Relaxed structures from a DFT study of the reaction Si-H + HBr → Si-Br + H2 of one molecule with one Si-H bond in silicon-rich hydrogenated amorphous silicon nitride (SiN:H) with 13% H (modelled as Si52N56H16)

They can include metastable forms, forms that only their symmetry keeps from distorting, and reference structures, such as a clean host or a free molecule. Many lattices were held, and may come from another functional. Learned potentials proposed many of the starting structures, and made any amorphous part.

A cell of the film with the gas or its products, at a minimum along the reaction's path (1 Br, 17 H, 56 N and 52 Si atoms), relaxed in r2SCAN+rVV10:
126
Lattice="11.4863 -0.1544 0.0192 -0.1547 11.3908 0.1011 0.0189 0.1016 11.1727" pbc="T T T"
H 4.216 8.057 0.105
Si 7.407 6.858 0.212
N 4.763 5.574 0.257
Si 5.043 3.824 0.478
Si 2.113 3.224 0.593
H 7.684 5.494 0.692
N 8.928 10.426 0.75
Si 0.848 10.034 0.927
N 1.523 1.627 0.982
N -0.017 6.669 1.044
H 4.118 10.425 0.972
Si 4.759 7.118 1.118
Si 9.42 8.871 1.27
N 7.754 1.415 1.497
N 6.402 7.505 1.49
Si 10.46 5.213 1.727
N 11.08 8.994 1.705
Si 7.87 11.144 1.895
N 4.806 3.435 2.146
N 2.058 3.932 2.125
N 6.458 10.211 2.162
Si 4.824 10.775 2.226
Si 0.377 7.744 2.337
N 1.769 10.634 2.311
H 8.245 5.491 2.505
Si 1.835 0.925 2.619
H 7.877 3.713 2.567
N 8.648 8.442 2.739
Si 6.931 8.627 2.712
Si 4.883 1.732 2.753
N 9.183 5.77 2.781
N 2.018 7.986 2.777
Si 0.546 4.179 2.944
Si 3.532 4.448 2.895
Si 3.418 6.875 2.916
Si 7.892 2.312 2.977
H 8.566 10.975 3.183
H 9.444 0.793 3.532
Si 2.304 9.566 3.54
N 3.298 1.404 3.559
N 4.044 9.859 3.567
N 9.398 1.808 3.677
N 6.357 1.873 3.728
Si 9.358 7.196 3.741
N 11.083 7.187 3.808
N 0.606 1.014 3.92
Si 11.018 2.27 4.082
N 1.196 4.94 4.383
N 6.442 8.524 4.36
N 4.079 7.261 4.461
H 6.575 6.022 4.71
Si 4.805 8.83 4.711
Si 0.466 6.4 4.929
Si 2.703 4.037 4.973
N 1.413 9.869 5.085
Si 3.191 1.734 5.312
Si 0.893 0.042 5.359
Si 6.197 2.106 5.386
Br 8.45 4.187 5.394
Si 7.02 7.243 5.416
N 8.728 7.378 5.357
H 6.976 4.062 5.638
N 11.06 2.804 5.746
H 5.879 3.569 5.721
N 1.691 7.267 5.709
Si 3.332 6.691 5.893
N 4.778 1.386 5.99
H 7.437 1.591 5.966
N 10.776 5.876 6.135
N 2.127 0.813 6.342
N 3.232 5.009 6.262
Si 1.171 8.703 6.418
N 4.64 9.173 6.41
N 10.963 -0.073 6.46
Si 11.307 4.319 6.688
Si 9.858 7.242 6.686
H 5.011 10.069 6.722
Si 10.799 1.596 6.932
N 10.942 8.58 6.874
N 6.438 7.165 7.082
Si 4.761 7.686 7.333
Si 1.952 5.106 7.452
H 7.733 0.015 7.587
Si 4.989 1.332 7.725
Si 10.791 10.042 7.848
H 10.441 4.167 7.858
H 8.397 4.324 7.867
Si 2.03 1.286 8.047
N 1.942 8.71 8.029
N 9.513 1.901 8.059
N 0.538 2.123 8.102
N 6.448 2.19 8.194
N 9.033 7.209 8.239
N 3.574 2.07 8.316
N 7.604 4.748 8.343
Si 7.466 6.478 8.34
H 4.98 11.317 8.269
Si 7.93 1.252 8.367
Si 2.347 7.08 8.613
N 2.16 4.214 8.902
N 4.954 4.537 8.95
N 4.095 7.25 8.925
Si 6.443 3.711 9.037
Si 1.273 9.908 9.13
N 9.595 9.921 9.189
Si 10.79 2.232 9.278
Si 3.613 3.484 9.266
N 1.91 0.168 9.421
Si 9.664 8.135 9.621
Si 5.043 6.099 9.775
N 6.648 6.784 9.824
N 1.268 6.436 9.888
N 8.102 0.953 10.055
N 11.007 3.733 10.064
Si 1.095 4.68 10.161
H 9.008 5.225 10.291
N 10.807 0.927 10.395
Si 9.295 11.221 10.404
Si 0.262 7.579 10.648
N 1.196 9.09 10.704
N 6.505 3.321 10.787
Si 0.93 0.65 10.885
N 3.663 3.182 10.953
Si 9.608 4.116 11.062
N 8.825 7.938 11.14
Si 7.89 2.316 11.168

A cell of the film with the gas or its products, at a minimum along the reaction's path (1 Br, 17 H, 56 N and 52 Si atoms), relaxed in r2SCAN+rVV10:
126
Lattice="11.4863 -0.1544 0.0192 -0.1547 11.3908 0.1011 0.0189 0.1016 11.1727" pbc="T T T"
H 4.227 8.056 0.117
Si 7.405 6.843 0.22
N 4.759 5.566 0.264
Si 5.04 3.815 0.487
Si 2.109 3.214 0.601
H 7.678 5.476 0.692
N 8.925 10.415 0.756
Si 0.845 10.025 0.936
N 1.521 1.617 0.988
H 4.114 10.422 0.982
N -0.018 6.656 1.054
Si 4.756 7.107 1.128
Si 9.419 8.865 1.281
N 7.739 1.397 1.494
N 6.403 7.482 1.507
Si 10.452 5.201 1.732
N 11.078 8.982 1.716
Si 7.861 11.133 1.898
N 2.047 3.925 2.133
N 4.8 3.429 2.154
N 6.452 10.193 2.166
Si 4.821 10.772 2.235
Si 0.374 7.731 2.347
N 1.767 10.625 2.318
H 8.23 5.526 2.45
H 7.89 3.69 2.529
Si 1.84 0.917 2.627
Si 6.929 8.616 2.714
Si 4.896 1.724 2.776
N 9.163 5.774 2.769
N 2.014 7.974 2.789
N 8.645 8.44 2.755
Si 3.523 4.434 2.902
Si 3.412 6.859 2.923
Si 7.884 2.297 2.975
Si 0.536 4.167 2.956
H 8.551 10.964 3.188
H 9.453 0.773 3.506
Si 2.299 9.557 3.546
N 3.3 1.397 3.564
N 4.04 9.844 3.571
N 9.404 1.786 3.654
N 6.364 1.874 3.74
Si 9.356 7.185 3.743
N 11.076 7.17 3.818
N 0.61 1.004 3.928
Si 11.014 2.252 4.081
N 1.184 4.928 4.396
N 6.434 8.504 4.365
N 4.085 7.237 4.468
Si 4.79 8.815 4.716
H 6.577 6.012 4.796
Si 0.464 6.39 4.943
Si 2.695 4.025 4.98
H 7.407 5.068 5.038
N 1.414 9.861 5.092
Si 3.202 1.73 5.318
Br 8.477 4.069 5.298
Si 6.214 2.22 5.403
N 8.728 7.344 5.372
Si 7.029 7.303 5.468
Si 0.744 11.426 5.469
N 11.024 2.788 5.75
H 5.923 3.638 5.709
N 1.692 7.261 5.712
Si 3.329 6.676 5.902
N 4.787 1.428 5.981
H 7.398 1.572 5.983
N 10.784 5.874 6.161
N 2.133 0.806 6.348
N 3.223 4.997 6.27
Si 1.171 8.696 6.424
N 4.63 9.165 6.412
N 10.966 -0.086 6.468
Si 11.299 4.304 6.693
Si 9.869 7.23 6.708
H 4.975 10.073 6.721
Si 10.792 1.578 6.94
N 10.94 8.574 6.879
N 6.438 7.191 7.107
Si 4.745 7.686 7.347
Si 1.945 5.089 7.46
H 7.726 -0.001 7.596
Si 4.989 1.337 7.703
H 8.354 4.319 7.802
H 10.423 4.152 7.856
Si 10.792 10.033 7.858
N 1.94 8.699 8.037
Si 2.032 1.278 8.052
N 9.507 1.887 8.064
N 0.535 2.112 8.105
N 6.444 2.183 8.208
H 4.979 11.317 8.237
N 3.573 2.057 8.327
N 7.593 4.747 8.324
N 9.032 7.206 8.252
Si 7.92 1.241 8.367
Si 7.468 6.473 8.355
Si 2.339 7.067 8.621
N 2.155 4.202 8.911
N 4.089 7.243 8.937
Si 6.438 3.706 9.034
N 4.947 4.531 8.956
Si 1.272 9.899 9.14
N 9.593 9.911 9.198
Si 10.786 2.221 9.281
Si 3.611 3.471 9.274
N 1.905 0.158 9.428
Si 9.664 8.13 9.636
Si 5.037 6.087 9.783
N 6.645 6.77 9.834
N 1.262 6.425 9.896
N 8.097 0.941 10.057
N 11.001 3.723 10.066
Si 1.089 4.667 10.168
H 9.001 5.212 10.292
N 10.804 0.918 10.4
Si 9.29 11.214 10.41
Si 0.26 7.568 10.659
N 1.194 9.079 10.714
N 6.504 3.322 10.789
Si 0.926 0.641 10.892
N 3.659 3.176 10.962
Si 9.601 4.103 11.065
Si 7.881 2.304 11.17
N 8.821 7.927 11.154

A cell of the film with the gas or its products, at a minimum along the reaction's path (1 Br, 17 H, 56 N and 52 Si atoms), relaxed in r2SCAN+rVV10:
126
Lattice="11.4863 -0.1544 0.0192 -0.1547 11.3908 0.1011 0.0189 0.1016 11.1727" pbc="T T T"
H 4.221 8.042 0.119
Si 7.422 6.87 0.231
N 4.786 5.568 0.275
Si 5.065 3.819 0.499
Si 2.135 3.221 0.595
H 7.72 5.509 0.71
N 8.961 10.428 0.779
N 1.575 1.618 1
Si 0.879 10.029 0.95
H 4.132 10.344 0.967
N -0.037 6.671 1.075
Si 4.769 7.111 1.136
Si 9.442 8.871 1.297
N 7.802 1.412 1.487
N 6.409 7.502 1.509
N 11.101 9.002 1.729
Si 10.445 5.206 1.761
Si 7.882 11.142 1.905
N 2.047 3.952 2.113
N 4.806 3.416 2.163
N 6.473 10.203 2.165
Si 4.828 10.745 2.211
N 1.795 10.633 2.338
Si 0.38 7.746 2.363
Si 1.871 0.925 2.643
H 7.845 3.709 2.592
H 8.24 5.447 2.598
Si 4.894 1.702 2.743
Si 6.943 8.621 2.727
N 2.025 7.978 2.798
N 8.66 8.418 2.754
Si 0.538 4.175 2.943
Si 3.515 4.434 2.904
N 9.181 5.711 2.879
Si 3.426 6.866 2.933
Si 7.919 2.302 2.962
H 8.56 10.977 3.206
H 9.504 0.801 3.449
N 3.335 1.408 3.578
N 9.438 1.808 3.641
Si 2.325 9.557 3.562
N 4.064 9.85 3.579
N 6.393 1.766 3.667
Si 9.356 7.18 3.776
N 11.076 7.201 3.829
N 0.652 1.029 3.953
Si 11.037 2.27 4.099
H 5.539 4.416 4.364
N 1.153 4.952 4.386
N 6.451 8.512 4.373
N 4.073 7.26 4.484
H 6.704 6.008 4.717
Si 4.818 8.82 4.726
Si 0.431 6.398 4.949
Si 2.64 4.069 4.96
H 5.184 4.54 5.007
N 1.455 9.868 5.115
Si 3.231 1.835 5.302
Si 6.445 1.844 5.333
Si 0.972 0.056 5.387
Si 7.038 7.239 5.437
N 8.738 7.393 5.391
Br 7.798 3.637 5.611
N 1.663 7.252 5.732
N 11.02 2.809 5.763
H 7.245 0.754 5.914
Si 3.312 6.694 5.91
N 4.866 1.766 5.967
N 10.714 5.858 6.135
N 2.236 0.833 6.348
N 3.2 5.012 6.26
Si 1.181 8.701 6.44
N 4.66 9.165 6.426
N 11.042 -0.07 6.486
Si 11.264 4.319 6.697
Si 9.859 7.257 6.715
H 5.084 10.036 6.746
N 10.958 8.583 6.901
Si 10.841 1.591 6.954
N 6.439 7.151 7.099
Si 4.761 7.673 7.346
Si 1.929 5.107 7.46
H 7.794 -0.029 7.687
Si 5.056 1.447 7.67
H 10.406 4.157 7.873
Si 10.831 10.046 7.878
H 8.499 4.378 7.993
N 1.96 8.7 8.047
H 5.038 11.388 8.033
Si 2.097 1.286 8.06
N 9.569 1.872 8.093
N 0.594 2.122 8.112
N 6.532 2.201 8.215
N 3.63 2.078 8.346
N 9.039 7.24 8.264
Si 7.986 1.236 8.409
N 7.664 4.782 8.408
Si 7.478 6.502 8.37
Si 2.353 7.07 8.635
N 2.188 4.223 8.906
N 4.101 7.236 8.94
N 5 4.542 8.956
Si 6.497 3.725 9.06
Si 1.308 9.901 9.153
N 9.634 9.931 9.219
Si 10.845 2.217 9.298
Si 3.648 3.502 9.274
N 1.962 0.159 9.432
Si 9.683 8.149 9.647
Si 5.063 6.101 9.794
N 6.654 6.814 9.848
N 1.283 6.43 9.922
N 8.154 0.956 10.089
N 11.031 3.73 10.073
Si 1.119 4.671 10.171
H 9.063 5.257 10.314
N 10.865 0.921 10.421
Si 9.343 11.226 10.439
Si 0.271 7.573 10.674
N 1.217 9.08 10.728
N 6.533 3.322 10.807
Si 0.988 0.641 10.903
N 3.686 3.196 10.959
Si 9.633 4.123 11.07
Si 7.927 2.325 11.176
N 8.84 7.951 11.162

A cell of the film after the reaction, with the volatile product taken out (1 Br, 15 H, 56 N and 52 Si atoms), relaxed in r2SCAN+rVV10:
124
Lattice="11.4863 -0.1544 0.0192 -0.1547 11.3908 0.1011 0.0189 0.1016 11.1727" pbc="T T T"
H 4.229 8.037 0.107
Si 7.427 6.863 0.226
N 4.794 5.564 0.272
Si 5.081 3.816 0.494
Si 2.15 3.22 0.606
H 7.724 5.503 0.707
N 8.966 10.418 0.768
Si 0.875 10.031 0.944
N 1.566 1.622 0.992
H 4.139 10.325 0.956
N -0.028 6.671 1.068
Si 4.775 7.11 1.129
Si 9.446 8.861 1.289
N 7.824 1.406 1.477
N 6.414 7.5 1.504
N 11.103 8.998 1.725
Si 10.471 5.196 1.756
Si 7.897 11.138 1.899
N 2.084 3.92 2.144
N 4.84 3.414 2.162
N 6.482 10.203 2.154
Si 4.833 10.739 2.196
N 1.79 10.637 2.331
Si 0.385 7.744 2.359
Si 1.861 0.93 2.636
H 7.828 3.697 2.574
H 8.26 5.413 2.588
Si 4.891 1.691 2.73
N 8.665 8.402 2.747
Si 6.949 8.622 2.721
N 2.029 7.983 2.792
Si 3.565 4.44 2.905
N 9.198 5.688 2.869
Si 3.431 6.874 2.927
Si 7.903 2.293 2.952
Si 0.565 4.171 2.95
H 8.582 10.969 3.196
H 9.416 0.8 3.622
N 3.331 1.403 3.567
Si 2.325 9.564 3.554
N 4.065 9.855 3.571
N 6.39 1.716 3.65
N 9.393 1.825 3.705
Si 9.361 7.158 3.765
N 11.084 7.187 3.824
N 0.638 1.035 3.945
Si 11.017 2.28 4.099
N 1.198 4.948 4.386
N 6.458 8.535 4.371
N 4.081 7.266 4.478
H 6.597 6.041 4.686
Si 4.82 8.831 4.721
Si 0.451 6.39 4.944
Si 2.694 4.071 4.972
N 1.451 9.871 5.106
Si 3.23 1.821 5.292
Si 6.423 1.863 5.314
Si 0.961 0.058 5.377
Si 7.02 7.241 5.423
N 8.726 7.347 5.377
Br 7.526 3.795 5.537
N 1.676 7.253 5.728
N 11.01 2.82 5.763
H 7.307 0.856 5.918
Si 3.327 6.695 5.907
N 4.858 1.722 5.959
N 10.731 5.853 6.126
N 2.222 0.836 6.338
N 3.224 5.016 6.276
Si 1.181 8.7 6.431
N 4.663 9.171 6.423
N 11.029 -0.067 6.476
Si 11.273 4.319 6.703
Si 9.859 7.245 6.7
H 5.089 10.042 6.742
Si 10.833 1.595 6.947
N 10.953 8.58 6.882
N 6.444 7.155 7.094
Si 4.768 7.679 7.344
Si 1.942 5.106 7.464
H 7.794 -0.03 7.674
Si 5.054 1.437 7.667
H 10.419 4.17 7.883
H 8.48 4.362 7.941
Si 10.825 10.043 7.863
N 1.957 8.7 8.041
H 5.04 11.382 8.05
Si 2.092 1.289 8.052
N 9.561 1.884 8.083
N 0.589 2.124 8.103
N 6.53 2.201 8.205
N 3.628 2.076 8.337
N 9.044 7.234 8.253
Si 7.982 1.235 8.399
N 7.674 4.777 8.403
Si 7.483 6.496 8.361
Si 2.358 7.072 8.631
N 2.194 4.221 8.914
N 4.106 7.236 8.935
N 5.004 4.537 8.957
Si 6.502 3.722 9.053
Si 1.303 9.903 9.144
N 9.632 9.925 9.207
Si 10.843 2.221 9.291
Si 3.654 3.495 9.276
N 1.956 0.162 9.424
Si 9.686 8.143 9.636
Si 5.068 6.098 9.789
N 6.661 6.804 9.841
N 1.292 6.432 9.921
N 8.153 0.949 10.078
N 11.047 3.726 10.075
Si 1.13 4.675 10.179
H 9.077 5.253 10.317
N 10.859 0.92 10.408
Si 9.341 11.219 10.428
Si 0.275 7.574 10.668
N 1.214 9.085 10.72
N 6.545 3.319 10.8
Si 0.981 0.643 10.894
N 3.697 3.187 10.963
Si 9.646 4.116 11.069
Si 7.938 2.32 11.166
N 8.845 7.942 11.153

A cell of the film after the gas was taken out (16 H, 56 N and 52 Si atoms), relaxed in r2SCAN+rVV10:
124
Lattice="11.4863 -0.1544 0.0192 -0.1547 11.3908 0.1011 0.0189 0.1016 11.1727" pbc="T T T"
H 4.167 8.046 0.092
N 4.769 5.575 0.245
Si 7.401 6.868 0.195
Si 5.046 3.826 0.471
Si 2.111 3.213 0.586
H 7.691 5.519 0.71
N 8.932 10.421 0.757
Si 0.852 10.028 0.928
N 1.528 1.616 0.967
N -0.052 6.672 1.047
H 4.2 10.394 0.976
Si 4.744 7.125 1.101
Si 9.422 8.865 1.267
N 6.385 7.549 1.444
N 7.816 1.431 1.479
Si 10.428 5.209 1.721
N 11.079 8.998 1.706
Si 7.946 11.169 1.954
N 4.789 3.435 2.138
N 2.025 3.896 2.132
N 6.517 10.242 2.243
Si 4.868 10.776 2.243
Si 0.362 7.746 2.34
N 1.774 10.64 2.312
H 7.815 3.748 2.527
Si 1.827 0.934 2.617
H 8.229 5.444 2.555
N 8.65 8.406 2.728
Si 6.938 8.618 2.704
Si 4.88 1.731 2.765
N 9.168 5.701 2.846
N 2.007 7.988 2.768
Si 7.845 2.345 2.933
Si 0.502 4.166 2.922
Si 3.505 4.442 2.88
Si 3.397 6.864 2.897
H 8.708 11.089 3.205
Si 2.313 9.566 3.534
N 3.295 1.408 3.554
N 4.059 9.841 3.562
N 6.361 1.879 3.705
Si 9.342 7.165 3.747
N 11.062 7.186 3.805
N 0.587 1.039 3.921
N 9.236 1.976 3.883
Si 10.949 2.28 4.091
N 6.421 8.408 4.33
N 1.144 4.93 4.363
H 9.004 1.167 4.469
N 4.04 7.232 4.455
Si 4.801 8.783 4.695
H 6.66 5.848 4.78
Si 2.645 4.055 4.949
Si 0.418 6.38 4.924
N 1.422 9.871 5.083
Si 3.197 1.813 5.284
Si 0.921 0.057 5.353
Si 6.356 2.214 5.372
Si 7.005 7.151 5.407
N 8.704 7.343 5.357
H 6.692 3.627 5.665
N 1.643 7.244 5.708
N 11.009 2.803 5.762
H 7.417 1.341 5.93
N 4.812 1.716 5.95
Si 3.292 6.678 5.89
N 10.7 5.841 6.107
N 2.176 0.834 6.325
N 3.184 5 6.252
Si 1.153 8.696 6.407
N 4.642 9.148 6.389
N 10.989 -0.071 6.457
Si 11.25 4.312 6.69
Si 9.835 7.236 6.679
H 5.057 10.027 6.698
Si 10.815 1.589 6.948
N 10.924 8.574 6.86
N 6.417 7.141 7.069
Si 4.745 7.665 7.318
Si 1.913 5.098 7.449
H 7.75 -0.024 7.617
Si 5.007 1.413 7.644
H 8.4 4.312 7.771
Si 10.792 10.035 7.843
H 10.393 4.167 7.868
Si 2.055 1.279 8.042
N 1.93 8.694 8.02
H 4.992 11.359 8.029
N 9.524 1.883 8.065
N 0.555 2.115 8.108
N 6.48 2.188 8.18
N 7.606 4.739 8.245
N 9.021 7.213 8.231
N 3.59 2.055 8.337
Si 7.463 6.467 8.313
Si 7.94 1.23 8.366
Si 2.337 7.068 8.61
N 2.16 4.211 8.897
N 4.963 4.527 8.932
N 4.089 7.234 8.914
Si 6.462 3.714 9.005
Si 1.271 9.894 9.124
N 9.597 9.919 9.186
Si 10.8 2.221 9.284
Si 3.617 3.483 9.26
N 1.915 0.15 9.408
Si 9.66 8.135 9.611
Si 5.045 6.086 9.76
N 6.657 6.751 9.804
N 1.268 6.429 9.899
N 8.108 0.944 10.053
N 11.008 3.731 10.059
Si 1.098 4.673 10.16
H 8.994 5.226 10.255
N 10.815 0.916 10.397
Si 9.297 11.214 10.412
Si 0.252 7.571 10.646
N 1.189 9.08 10.701
N 6.516 3.33 10.767
Si 0.94 0.635 10.875
N 3.663 3.19 10.949
Si 9.596 4.123 11.034
Si 7.9 2.318 11.143
N 8.824 7.941 11.129

A cell of the film with the gas or its products, at a minimum along the reaction's path (1 Br, 17 H, 56 N and 52 Si atoms), relaxed in r2SCAN+rVV10:
126
Lattice="11.2671 -0.0066 -0.0688 -0.0067 11.2445 -0.048 -0.0685 -0.0476 11.0235" pbc="T T T"
H 11.217 4.296 0.214
Si 9.16 6.721 0.18
H 5.335 8.69 0.284
H 9.613 1.215 0.548
Si 2.035 0.111 0.562
H 0.586 0.369 0.572
N 2.831 1.61 0.585
N 4.846 5.874 0.62
Si 2.328 7.38 0.618
Si 3.494 4.749 0.747
N 7.741 5.949 0.784
Si 0.175 8.392 0.808
Si 8.195 1.127 0.93
H 10.225 10.763 1.156
N 7.535 2.657 1.371
N 2.242 5.788 1.371
N 5.094 0.731 1.489
N 10.074 7.517 1.491
N 3.551 8.153 1.738
N 4.089 3.557 1.908
Si 3.809 1.839 1.996
Si 4.743 6.948 1.982
N 2.332 10.525 2.002
H 0.072 3.797 2.103
N 10.44 10.768 2.157
N 7.773 0.148 2.272
Si 7.276 5.941 2.441
N 6.298 7.378 2.447
Si 0.691 9.941 2.356
Si 6.113 0.241 2.746
Si 3.579 9.534 2.811
Si 7.32 2.931 3.102
N 6.533 4.494 3.052
Si 2.452 5.892 3.09
N 5.401 9.953 3.131
Si 9.021 10.659 3.088
Si 9.431 7.649 3.216
Si 4.837 4.397 3.282
N 4.161 5.971 3.297
N 8.611 6.143 3.411
N 8.356 9.052 3.356
Si 0.431 3.816 3.527
Si 6.616 8.694 3.487
H 0.685 9.235 3.62
N 3.321 1.418 3.692
N 6.148 1.712 3.74
N 2.014 4.391 3.767
H 1.128 11.158 3.936
N 1.66 7.066 4.041
N 8.797 3.136 4.114
N 0.252 2.257 4.225
N 10.834 4.995 4.338
Si 1.671 1.205 4.394
Si 9.133 4.866 4.47
N 9.398 0.302 4.57
Si 4.746 1.948 4.729
N 10.386 7.67 4.682
N 4.44 3.633 4.77
Si 2.338 8.505 4.827
Si 9.947 1.907 4.915
Si 0.298 6.448 4.943
H 5.505 7.451 5.01
N 6.314 8.078 5.036
Si 2.859 4.198 5.271
H 8.689 5.181 5.828
N 1.061 9.4 5.771
Si 9.021 10.514 5.859
Si 10.595 8.817 5.978
N 7.25 10.482 6.037
N 1.809 1.04 6.102
N 3.352 7.786 6.116
N 5.089 1.292 6.336
H 7.636 1.76 6.255
Br 6.11 5.479 6.399
N 0.906 6.431 6.546
Si 6.421 9.007 6.46
Si 2.677 6.217 6.583
H 10.416 4.477 6.713
Si 6.723 0.739 6.816
N 10.238 1.912 6.789
Si 2.119 2.641 6.758
Si 1.658 10.703 6.757
H 5.699 4.28 7.086
H 8.104 7.516 7.053
Si 4.16 8.859 7.229
Si 4.187 2.198 7.523
N 7.454 8.143 7.532
N 3.197 10.294 7.451
Si 10.201 0.249 7.551
Si 10.702 3.386 7.635
N 10.336 8.162 7.662
H 7.475 3.386 7.933
N 1.173 3.38 8.022
N 0.482 10.83 8.035
H 5.06 3.273 8.081
Si 0.383 7.06 8.075
N 2.936 5.854 8.281
H 5.764 6.021 8.7
N 1.559 8.166 8.661
N 4.277 8.214 8.847
N 9.172 10.714 8.784
N 3.36 1.444 8.868
Si 7.85 0.581 9.042
Si 1.858 4.679 8.989
Si 3.443 10.996 9
Si 8.228 2.907 9.128
N 9.797 3.679 9.103
Si 9.639 9.014 9.138
Si 7.153 7.781 9.158
N 0.432 5.71 9.26
Si 2.91 7.314 9.32
Si 0.972 9.659 9.28
N 6.5 6.205 9.383
N 4.942 10.695 9.746
Si 5.401 9.026 9.894
N 8.639 7.892 10
N 2.253 10.424 10.105
Si 10.436 4.959 10.151
Si 3.516 2.397 10.282
N 2.867 3.994 10.28
N 10.954 9.192 10.261
N 5.253 2.292 10.45
N 7.234 0.361 10.665
Si 5.561 0.636 10.869
Si 6.674 3.225 10.911
Si 6.287 5.444 10.874

A cell of the film with the gas or its products, at a minimum along the reaction's path (1 Br, 17 H, 56 N and 52 Si atoms), relaxed in r2SCAN+rVV10:
126
Lattice="11.2671 -0.0066 -0.0688 -0.0067 11.2445 -0.048 -0.0685 -0.0476 11.0235" pbc="T T T"
H 11.184 4.286 0.227
Si 9.156 6.699 0.178
H 5.372 8.663 0.266
H 9.613 1.198 0.541
Si 2.042 0.082 0.558
H 0.591 0.332 0.554
N 2.826 1.583 0.582
N 4.839 5.851 0.611
Si 2.33 7.356 0.617
Si 3.486 4.722 0.742
N 7.736 5.934 0.787
Si 0.185 8.366 0.832
Si 8.196 1.112 0.928
H 10.241 10.772 1.16
N 7.534 2.638 1.37
N 2.234 5.766 1.364
N 5.087 0.7 1.482
N 10.071 7.491 1.486
N 3.558 8.134 1.728
N 4.084 3.53 1.899
Si 3.801 1.813 1.994
Si 4.733 6.916 1.982
N 2.33 10.496 2
H 0.024 3.783 2.118
N 10.447 10.766 2.162
N 7.773 0.13 2.264
Si 7.271 5.916 2.443
N 6.29 7.349 2.435
Si 0.69 9.927 2.37
Si 6.111 0.222 2.736
Si 3.578 9.509 2.812
N 6.524 4.47 3.047
Si 7.312 2.908 3.105
Si 2.436 5.861 3.085
N 5.405 9.936 3.129
Si 9.019 10.638 3.077
Si 9.424 7.627 3.216
Si 4.827 4.37 3.278
N 4.144 5.939 3.287
N 8.357 9.034 3.323
N 8.6 6.126 3.419
Si 0.4 3.796 3.539
Si 6.61 8.671 3.456
H 0.677 9.224 3.635
N 3.316 1.375 3.688
N 6.146 1.683 3.737
N 1.986 4.366 3.764
H 1.119 11.141 3.937
N 1.644 7.041 4.031
N 8.784 3.113 4.122
N 0.236 2.23 4.231
Si 1.667 1.187 4.397
N 10.806 4.971 4.361
Si 9.1 4.848 4.493
N 9.368 0.277 4.572
Si 4.744 1.917 4.731
N 4.409 3.588 4.739
N 10.38 7.652 4.684
Si 2.335 8.471 4.823
Si 9.931 1.884 4.916
Si 0.288 6.422 4.946
N 6.336 8.074 5
H 5.92 7.14 5.078
Si 2.848 4.167 5.265
H 8.608 5.157 5.839
N 1.059 9.381 5.771
Si 9.03 10.486 5.862
Si 10.612 8.803 5.968
N 1.81 1.016 6.105
N 3.326 7.758 6.117
N 7.273 10.407 6.148
H 7.65 1.684 6.237
N 5.095 1.266 6.341
Si 6.386 8.96 6.42
Br 5.904 5.334 6.489
N 0.898 6.413 6.546
Si 2.689 6.174 6.581
H 10.402 4.447 6.707
Si 6.717 0.714 6.847
N 10.23 1.883 6.792
Si 2.134 2.615 6.766
Si 1.664 10.682 6.757
H 7.056 6.865 7.06
H 8.416 7.852 7.205
Si 4.14 8.808 7.224
N 7.401 7.828 7.431
N 3.204 10.262 7.443
Si 10.209 0.229 7.549
Si 4.22 2.217 7.534
Si 10.698 3.362 7.633
N 10.303 8.148 7.671
H 7.458 3.377 7.92
N 1.166 3.354 8.019
N 0.486 10.804 8.041
H 5.081 3.255 8.115
Si 0.373 7.031 8.073
N 2.905 5.831 8.287
H 6.026 5.798 8.568
N 1.546 8.143 8.662
N 4.272 8.178 8.843
N 9.161 10.686 8.778
N 3.357 1.423 8.858
Si 1.845 4.652 8.99
Si 3.454 10.983 8.984
Si 7.851 0.579 9.05
Si 8.214 2.899 9.114
N 9.791 3.658 9.099
Si 7.149 7.728 9.198
Si 9.678 9.036 9.189
N 0.415 5.686 9.262
Si 2.899 7.279 9.317
Si 0.994 9.641 9.286
N 6.545 6.152 9.391
N 4.958 10.672 9.724
Si 5.39 9.003 9.873
N 8.642 7.91 9.994
Si 10.42 4.937 10.146
N 2.279 10.397 10.102
Si 3.51 2.371 10.275
N 2.854 3.965 10.28
N 10.982 9.192 10.288
N 5.248 2.265 10.455
N 7.236 0.339 10.666
Si 5.56 0.613 10.866
Si 6.668 3.196 10.908
Si 6.282 5.409 10.879
